At the ωB97M-V/C-PCM//B3LYP-D4 level, H3O⁺-assisted cleavage of the In–N bond by HF in water for the In(OH)F(H2O)-NHIn(OH)2(H2O) cluster model of InN (3 further explicit waters, etchant at 1 mol/L, its parts already together, a path on which the metal first binds the new group) (remark: this method missed its lab check; includes the metal's uptake of water; the metal may hold too few waters; forms with a further bridge, which can be much lower, were left out) shows a G(reactant complex) − G(separated reactants) at 25 °C of -115.8 kJ mol⁻¹, a Gibbs free energy change at 25 °C from the separated reactants to transition state 1 (In-F bond-forming step) of -106.2 kJ mol⁻¹, a ΔG of the intermediate vs. separated reactants (bond intact, new ligand other than H2O on the metal, 25 °C) of -154.5 kJ mol⁻¹, a ΔG(separated reactants → TS2) for In–N bond cleavage with transfer of hydrogen at 25 °C of -68.6 kJ mol⁻¹ and a product-complex free energy at 25 °C, referenced to the free reactants of -157.1 kJ mol⁻¹.
At the ωB97M-V/C-PCM//B3LYP-D4 level, the aqueous cleavage of the Si-O bond of Si(CH3)3-OSiH3 (a cluster model of a low-k organosilicate) by NH2O⁻ (3 further explicit waters, etchant at 1 mol/L, associative path) (remark: this method missed its lab check) shows a G(reactant complex) − G(separated reactants) at 25 °C of 37.9 kJ mol⁻¹, a Gibbs free energy change at 25 °C from the separated reactants to transition state 1 (Si-O bond-forming step) of 48.1 kJ mol⁻¹, a ΔG(INT) vs. separated reactants (adduct, 25 °C) of 42.0 kJ mol⁻¹, a ΔG of TS2 vs. separated reactants (Si–O cleavage, 25 °C) of 53.2 kJ mol⁻¹ and a product-complex free energy at 25 °C, referenced to the free reactants of 9.6 kJ mol⁻¹.
At the LC-ωPBE-D3(BJ)/SMD//B3LYP-D4 level, Si-O bond breaking by NH3(aq) in SiO2 modeled as a Si(OH)3-OSi(OH)3 cluster (3 further explicit waters, etchant at 1 mol/L, associative path) (remark: this method missed its lab check) shows a G(reactant complex) − G(separated reactants) at 25 °C of 11.7 kJ mol⁻¹, a Gibbs free energy change at 25 °C from the separated reactants to transition state 1 (Si-N bond-forming step) of 46.5 kJ mol⁻¹, a ΔG(INT) vs. separated reactants (adduct, 25 °C) of 28.8 kJ mol⁻¹, a ΔG of TS2 vs. separated reactants (Si–O cleavage, 25 °C) of 100.0 kJ mol⁻¹ and a product-complex free energy at 25 °C, referenced to the free reactants of 45.2 kJ mol⁻¹.
According to LC-ωPBE-D3(BJ)/SMD//B3LYP-D4, the aqueous cleavage of the B-O bond of B(OH)2-OPO(OH)2 (a cluster model of borophosphosilicate glass) by acid hydrolysis with H3O⁺ (3 further explicit waters, etchant at 1 mol/L, associative path) (remark: this method missed its lab check; probably too high, as the hydronium must stay beside the bond) has a G(reactant complex) − G(separated reactants) at 25 °C of 12.9 kJ mol⁻¹, a Gibbs free energy change at 25 °C from the separated reactants to transition state 1 (B-O bond-forming step) of 45.2 kJ mol⁻¹, a G(first intermediate, adduct) − G(separated reactants) at 25 °C of 28.2 kJ mol⁻¹, a Gibbs energy ΔG of the 2nd intermediate (addition complex) relative to the infinitely separated reactants at 25 °C of 35.3 kJ mol⁻¹, a Gibbs free energy of TS3 (B-O bond cleavage) relative to the separated reactants at 25 °C of 45.8 kJ mol⁻¹ and a product-complex free energy at 25 °C, referenced to the free reactants of 5.1 kJ mol⁻¹.
According to ωB97M-V/SMD//B3LYP-D4, the cleavage of the Si–Si bond in the Si cluster model Si(SiH3)(OH)F-SiH3 by aqueous F⁻ (3 further explicit waters, etchant at 1 mol/L, associative path) (remark: this method missed its lab check) has a G(reactant complex) − G(separated reactants) at 25 °C of 17.6 kJ mol⁻¹, a G(first intermediate, adduct) − G(separated reactants) at 25 °C of 1.0 kJ mol⁻¹, a ΔG‡ of TS2 (Si–Si scission, 25 °C) measured from the separated reactants of 42.7 kJ mol⁻¹, a ΔG of the second intermediate vs. separated reactants (bond broken, new group bound to the center, 25 °C) of 30.5 kJ mol⁻¹, a relative free energy of TS3 (2 H transfers, 25 °C, isolated reactants = 0) of 42.5 kJ mol⁻¹ and a product-complex free energy at 25 °C, referenced to the free reactants of -114.5 kJ mol⁻¹.
According to r²SCAN-D4/SMD//B3LYP-D4, the aqueous cleavage of the Si-H bond of Si(OSiH3)3-H (a cluster model of silicon's native oxide) by OH⁻ with N(CH3)4⁺ (3 further explicit waters, etchant at 1 mol/L, its parts already together, associative path) (remark: this method missed its lab check) has a G(reactant complex) − G(separated reactants) at 25 °C of 34.6 kJ mol⁻¹, a Gibbs free energy change at 25 °C from the separated reactants to transition state 1 (Si-O bond-forming step) of 43.4 kJ mol⁻¹, a G(first intermediate, adduct) − G(separated reactants) at 25 °C of -3.2 kJ mol⁻¹, a ΔG of TS2 vs. separated reactants (Si–H cleavage, 25 °C) of 34.1 kJ mol⁻¹, a ΔG of the second intermediate vs. separated reactants (bond broken, new group bound to the center, 25 °C) of 2.1 kJ mol⁻¹ and a free energy of the third activated complex (H transfer) relative to the sum of the individual reactant free energies at 25 °C of 25.2 kJ mol⁻¹.
At the DLPNO-CCSD(T)/CBS//B3LYP-D4 plus ωB97M-V/SMD solvation level, the oxidation of the Ga–As bond in the GaAs cluster model Ga(OH)2(H2O)-AsH2 by H2O2 in aqueous solution (3 further explicit waters, etchant at 1 mol/L, multistep oxidation) (remark: this method missed its lab check; includes the metal's uptake of water; the metal may hold too few waters) shows a G(reactant complex) − G(separated reactants) at 25 °C of 5.1 kJ mol⁻¹, a Gibbs energy of the first transition state relative to the separated reactants (As-O forms, O-O breaks and 2 H transfers, 25 °C) of 96.6 kJ/mol, a Gibbs energy of the first intermediate relative to the separated reactants (with the bond whole and no new group other than water on the metal after the oxidant has split, 25 °C) of -240.9 kJ/mol, a Gibbs free energy change from the isolated reactants to the second transition state (involving 2 H transfers) at 25 °C of -234.8 kJ mol⁻¹, a Gibbs energy of the second intermediate relative to the separated reactants (with the bond whole and no new group other than water on the metal after the oxidant has split, 25 °C) of -269.0 kJ/mol and a Gibbs energy of the third transition state relative to the separated reactants (Ga-O forms and Ga-As breaks, 25 °C) of -248.1 kJ/mol.
At the r²SCAN-D4/SMD//B3LYP-D4 level, the reaction of the OH⁻ anion with In(OH)2(H2O)–OIn(OH)2(H2O) (model compound for In2O3) that cleaves the In–O linkage in water (3 further explicit waters, etchant at 1 mol/L, hydrolysis) (remark: this method missed its lab check; includes the metal's uptake of water; the metal may hold too few waters; forms with a further bridge, which can be much lower, were left out) shows a G(reactant complex) − G(separated reactants) at 25 °C of -70.6 kJ mol⁻¹, a free energy barrier to In–O bond breaking measured from the isolated reactants at 25 °C of -44.2 kJ mol⁻¹ and a product-complex free energy at 25 °C, referenced to the free reactants of -47.8 kJ mol⁻¹.
At the DLPNO-CCSD(T)/CBS//B3LYP-D4 plus ωB97M-V/SMD solvation level, the aqueous cleavage of the Si-H bond of Si(OSiH3)3-H (a cluster model of silicon's native oxide) by water (3 further explicit waters, in pure water, associative path) (remark: this method missed its lab check) shows a G(reactant complex) − G(separated reactants) at 25 °C of 31.5 kJ mol⁻¹, a ΔG_TS1 vs. isolated reactants (Si–O bond making plus 2 H transfers, T = 25 °C) of 107.2 kJ mol⁻¹, a ΔG(INT) vs. separated reactants (adduct, 25 °C) of 91.4 kJ mol⁻¹, a ΔG(TS2, Si–H cleavage + H transfer) vs. separated reactants at 25 °C of 124.2 kJ mol⁻¹ and a product-complex free energy at 25 °C, referenced to the free reactants of -63.3 kJ mol⁻¹.
According to ωB97M-V/SMD//B3LYP-D4, F⁻-induced Ge–O bond scission in the GeO2 model cluster Ge(OH)2F-OGe(OH)3 in water (3 further explicit waters, etchant at 1 mol/L, associative path) (remark: this method missed its lab check) has a G(reactant complex) − G(separated reactants) at 25 °C of 1.5 kJ mol⁻¹, a Gibbs free energy change at 25 °C from the separated reactants to transition state 1 (Ge-F bond-forming step) of 7.0 kJ mol⁻¹, a G(first intermediate, adduct) − G(separated reactants) at 25 °C of -29.6 kJ mol⁻¹, a Gibbs free energy change ΔG on going from the separated reactants to the second TS (Ge–O bond formation) at 25 °C of 1.0 kJ mol⁻¹, a Gibbs energy ΔG of the 2nd intermediate (addition complex) relative to the infinitely separated reactants at 25 °C of -11.0 kJ mol⁻¹ and a relative free energy of TS3 (2 H transfers, 25 °C, isolated reactants = 0) of 21.0 kJ mol⁻¹.
According to r²SCAN-D4/SMD//B3LYP-D4, the rupture of the Si–Cl bond on acid (H3O⁺) hydrolysis of SiCl2(OH)-Cl in water (3 further explicit waters, etchant at 1 mol/L, associative path) (remark: this method missed its lab check; probably too high, as the hydronium must stay beside the bond) has a G(reactant complex) − G(separated reactants) at 25 °C of 26.7 kJ mol⁻¹, a Gibbs free energy change at 25 °C from the separated reactants to transition state 1 (Si-O bond-forming step) of 70.4 kJ mol⁻¹, a G(first intermediate, adduct) − G(separated reactants) at 25 °C of 66.8 kJ mol⁻¹, a Gibbs energy ΔG of the 2nd intermediate (addition complex) relative to the infinitely separated reactants at 25 °C of 57.6 kJ mol⁻¹, a Gibbs free energy of TS3 (Si-Cl bond cleavage) relative to the separated reactants at 25 °C of 63.5 kJ mol⁻¹ and a product-complex free energy at 25 °C, referenced to the free reactants of 18.2 kJ mol⁻¹.
According to PBE0-D3(BJ)/SMD//B3LYP-D4, the aqueous cleavage of the Si-O bond of Si(CH3)3-OSiH3 (a cluster model of a low-k organosilicate) by water (helped by HF) (3 further explicit waters, etchant at 1 mol/L, direct path with no adduct) (remark: this method missed its lab check) has a G(reactant complex) − G(separated reactants) at 25 °C of 23.7 kJ mol⁻¹, a Gibbs free energy of the transition state (Si–O formation, Si–O cleavage and 5 H transfers) relative to the separated reactants at 25 °C of 111.7 kJ mol⁻¹ and a product-complex free energy at 25 °C, referenced to the free reactants of 36.5 kJ mol⁻¹.
According to PBE0-D3(BJ)/SMD//B3LYP-D4, the aqueous cleavage of the Si-O bond of Si((CH2)3NH2)(OH)2-OSiH3 (a cluster model of a low-k film or a silane's monolayer) by OH⁻ (3 further explicit waters, etchant at 1 mol/L, associative path) (remark: this method missed its lab check) has a G(reactant complex) − G(separated reactants) at 25 °C of -5.8 kJ mol⁻¹, a Gibbs free energy change at 25 °C from the separated reactants to transition state 1 (Si-O bond-forming step) of 63.7 kJ mol⁻¹, a ΔG(INT) vs. separated reactants (adduct, 25 °C) of 43.8 kJ mol⁻¹, a ΔG of TS2 vs. separated reactants (Si–O cleavage, 25 °C) of 61.2 kJ mol⁻¹ and a product-complex free energy at 25 °C, referenced to the free reactants of -3.3 kJ mol⁻¹.
At the ωB97M-V/SMD//B3LYP-D4 level, the aqueous cleavage of the Si-N bond of Si(NH2)2(OH)-NHSiH3 (a cluster model of silicon nitride) by H2O2 (keeping its O-O bond) (3 further explicit waters, etchant at 1 mol/L, associative path) (remark: this method missed its lab check) shows a G(reactant complex) − G(separated reactants) at 25 °C of 13.4 kJ mol⁻¹, a Gibbs free energy change at 25 °C from the separated reactants to transition state 1 (Si-O bond-forming step) of 63.5 kJ mol⁻¹, a G(first intermediate, adduct) − G(separated reactants) at 25 °C of -2.7 kJ mol⁻¹, a Gibbs energy ΔG of the 2nd intermediate (addition complex) relative to the infinitely separated reactants at 25 °C of 26.5 kJ mol⁻¹, a free energy of the third activated complex (H transfer) relative to the sum of the individual reactant free energies at 25 °C of 43.0 kJ mol⁻¹ and a ΔG(separated reactants → adduct IM3) at 25 °C of 27.6 kJ mol⁻¹.
At the ωB97M-V/C-PCM//B3LYP-D4 level, the aqueous cleavage of the Si-Cl bond of Si(OSiH3)(OH)2-Cl (a cluster model of SiO2 with leftover Cl) by OH⁻ (3 further explicit waters, etchant at 1 mol/L, direct path with no adduct) (remark: this method missed its lab check) shows a G(reactant complex) − G(separated reactants) at 25 °C of -37.0 kJ mol⁻¹, a relative free energy of the TS (Si-O formation and Si-Cl cleavage, separated reactants = 0, 25 °C) of 7.6 kJ mol⁻¹ and a product-complex free energy at 25 °C, referenced to the free reactants of -133.2 kJ mol⁻¹.
According to DLPNO-CCSD(T)/CBS//B3LYP-D4 plus ωB97M-V/SMD solvation, Si–C bond cleavage by HF in the low-k organosilicate cluster model SiF3-CH3 in aqueous solution (3 further explicit waters, etchant at 1 mol/L, associative path) (remark: this method missed its lab check) has a G(reactant complex) − G(separated reactants) at 25 °C of 33.2 kJ mol⁻¹, a ΔG_TS1 vs. isolated reactants (Si–F bond making plus 2 H transfers, T = 25 °C) of 53.7 kJ mol⁻¹, a ΔG(INT) vs. separated reactants (adduct, 25 °C) of 33.2 kJ mol⁻¹, a Gibbs energy of the second transition state relative to the separated reactants (Si-O forms, Si-C breaks and 2 H transfers, 25 °C) of 150.3 kJ/mol and a product-complex free energy at 25 °C, referenced to the free reactants of -64.1 kJ mol⁻¹.